Computed values

Q: What does DFT (PBEsol) give for the (001) surface of TlCdBr3 (space group Pnma) (15.2 Å film)?
A: The ionisation energy is 6.08 eV.

Task: estimate the HSE06 hybrid DFT result for a neutral copper vacancy defect in tetragonal Cu2AgMg3 (space group P4/mmm) (24-atom cell).
Answer: density of states N(E) averaged over approximately E_F ± 0.4 eV 0.277 states/eV per atom

Task: estimate the r2SCAN meta-GGA result for a neutral calcium vacancy defect in cubic Ca6GeO8 (space group Fm-3m) (30-atom cell).
Answer: total spin magnetic moment of the cell 2 Bohr magnetons and maximum spin magnetic moment on a single atom 0.377 Bohr magnetons

Q: What does DFT (PBEsol) give for an antimony-on-silicon substitution in hexagonal Hf5Si3 (space group P63/mcm) (1 in 12)?
A: The density of states N(E) averaged over approximately E_F ± 0.4 eV is 0.511 states/eV per atom.

Task: estimate the r2SCAN meta-GGA result for rhombohedral MgSrSe2 (space group R-3m).
Answer: hole effective mass m_h* harmonically averaged over directions 0.419 mₑ

Q: What does HISS+SOC give for a sheet of Hf2PtSe3Te3?
A: The theoretical largest spacing between adjacent energy levels near the Fermi level is 0.878 eV and the theoretical E_gap (HOMO-LUMO) is 0.878 eV.

Task: estimate the vdW-DF2 result for a sheet of GeBiGaTe4 (space group C2/m) (2 layers).
Answer: ionisation energy 5.35 eV

Task: estimate the DFT (PBEsol) result for a film with its surfaces parallel to the (100) planes of InNi2Lu2 (about 7 Å thick, with Y for the outermost Lu).
Answer: density of states N(E) averaged over approximately E_F ± 0.2 eV 0.768 states/eV per atom

Task: estimate the r2SCAN meta-GGA result for tetragonal SnCd2Zn4O8 (space group I4/mmm) (remark: doubtful).
Answer: hole effective mass m_h* harmonically averaged over directions 0.703 mₑ

Q: What does DFT (PBEsol) give for a neutral nitrogen-on-carbon antisite in orthorhombic Nb3CN2 (space group Cmc21) (24-atom cell)?
A: The density of states N(E) averaged over approximately E_F ± 0.4 eV is 0.321 states/eV per atom.

Q: What does r2SCAN+D3(BJ) give for a neutral Mo-on-Ti antisite in Ti2MoCu (space group Fm-3m) (32-atom cell, from the pure elements)?
A: The defect formation enthalpy ΔH_f is 0.83 eV.

Task: estimate the r2SCAN meta-GGA result for an arsenic-on-nitrogen substitution (6-fold site) in orthorhombic ordered Mg2.5Zn0.5N2 (space group Pmmn) (1 in 16) (remark: doubtful).
Answer: energy of substitution 1.62 eV

Q: What does HSE06 hybrid DFT give for a zinc-on-lithium substitution in monoclinic MoLiRbO4 (space group Cc) (1 in 4)?
A: The energy of substitution is 3.15 eV.

Task: estimate the r2SCAN+SOC result for trigonal GaTaHfC (space group P-3m1).
Answer: density of states N(E) averaged over approximately E_F ± 0.4 eV 0.299 states/eV per atom

Task: estimate the HSEsol result for the (101) tetragonal GaAuSe2 surface (space group P42/m) (8.8 Å film).
Answer: theoretical VBM–CBM gap 3.04 eV

Q: What does HSE06 hybrid DFT give for the (110) surface of HfTaW2Si2 (space group Fmm2) (8.7 Å film)?
A: The work function φ is 4.04 eV.

Q: What does DFT (PBEsol) give for a neutral native oxygen interstitial in monoclinic Ti3NbO8 (space group C2/m) (36-atom cell)?
A: The density of states N(E) averaged over approximately E_F ± 0.4 eV is 0.314 states/eV per atom.

Q: What does r2SCAN+SOC give for an aluminum-on-carbon substitution (site 1 of 3) in monoclinic Ge2Si3C3 (space group Pm) (1 in 12)?
A: The density of states N(E) averaged over approximately E_F ± 0.4 eV is 0.092 states/eV per atom.

Task: estimate the PBEsol+SOC result for the (100) tetragonal Cu2GdSi2 surface (space group I4/mmm) (4.0 Å film) (remark: doubtful).
Answer: density of states N(E) averaged over approximately E_F ± 0.2 eV 0.615 states/eV per atom

Task: estimate the SevenNet-0 (machine-learned potential) result for a neutral indium-on-yttrium antisite (next to 2 In and 4 Se) in tetragonal InY5Se4 (space group I4/m) (30-atom cell, from the pure elements).
Answer: defect formation enthalpy ΔH_f 1.42 eV

Task: estimate the DFT (PBEsol) result for the (0001) rhombohedral Zr2HfAl4C6 surface (space group R-3m) (16.3 Å film).
Answer: density of states N(E) averaged over approximately E_F ± 0.2 eV 0.172 states/eV per atom

Q: What does optPBE-vdW give for the (100) tetragonal CoRhScSi2 surface (space group I-4m2) (7.7 Å film) (remark: doubtful: it includes the strain energy of another functional's geometry)?
A: The surface formation energy is 2.12 J/m².

Q: What does DFT (PBEsol) give for the (110) FeNaCs2Cl6 double perovskite surface (space group Fm-3m) (7.3 Å film)?
A: The ionisation energy is 6.01 eV.

Q: What does HSE06 hybrid DFT give for the (11-20) rhombohedral GaTi6N surface (space group R-3) (11.5 Å film)?
A: The density of states N(E) averaged over approximately E_F ± 0.2 eV is 0.640 states/eV per atom.

Q: What does HSE06+D3 give for a freestanding sheet of rhombohedral LaH2Cl (space group R-3m) (3 layers)?
A: The theoretical VBM–CBM gap is 3.19 eV.

Q: What does DFT (PBEsol) give for P substituting for O (site 2 of 3) in Mn4SnO8 (space group C2/m) (1 in 16) (remark: not the ground state; doubtful: the moment doesn't fit the electron count, so bands are partly filled on this k-mesh)?
A: The total spin magnetic moment of the cell is 32.5 Bohr magnetons and the maximum spin magnetic moment on a single atom is 4.171 Bohr magnetons.

Task: estimate the r2SCAN meta-GGA result for a neutral tungsten vacancy defect in double perovskite WCoCa2O6 (40-atom cell, from the pure elements).
Answer: defect formation enthalpy ΔH_f 9.01 eV

Task: estimate the r2SCAN+SOC result for the (001) surface of Ta (space group Im-3m) (4.9 Å film).
Answer: density of states N(E) averaged over approximately E_F ± 0.2 eV 0.793 states/eV per atom

Task: estimate the r2SCAN+rVV10 result for a neutral nickel-on-silicon antisite in tetragonal Ni9CeSi2 (space group I41/amd) (24-atom cell).
Answer: density of states N(E) averaged over approximately E_F ± 0.4 eV 1.296 states/eV per atom

Q: What does DFT-LDA give for the (100) surface of Y2IrNi (space group P21/m) (5.2 Å film) (remark: doubtful: it includes the strain energy of another functional's geometry)?
A: The surface formation energy is 1.34 J/m².

Task: estimate the DFT (PBEsol) result for Pt substituting for Ir in SrCa2LaIr (space group P2/m) (1 in 6).
Answer: density of states N(E) averaged over approximately E_F ± 0.4 eV 0.744 states/eV per atom

Q: What does HSE06 hybrid DFT give for neutral lithium at an interstitial site in monoclinic Zn4MgSe4Te (space group Cm) (30-atom cell)?
A: The theoretical largest spacing between adjacent energy levels near the Fermi level is 2.177 eV and the theoretical E_gap (HOMO-LUMO) is 0.000 eV.